DFT results

When ZrN (Fm-3m) (in biaxial tension in (110), equal strains in the plane, free along its normal) is calculated with r²SCAN (remark: past the first instability in r2SCAN), the distance between the Zr-N neighbours that the load stretches most (at 22% biaxial strain) is 2.797 Å, the distance between the Zr-N neighbours that the load stretches most (at 24% biaxial strain) is 2.843 Å, the distance between the Zr-N neighbours that the load stretches most (at 26% biaxial strain) is 2.889 Å, the distance between the Zr-N neighbours that the load stretches most (at 28% biaxial strain) is 2.935 Å and the distance between the Zr-N neighbours that the load stretches most (at 30% biaxial strain) is 2.981 Å.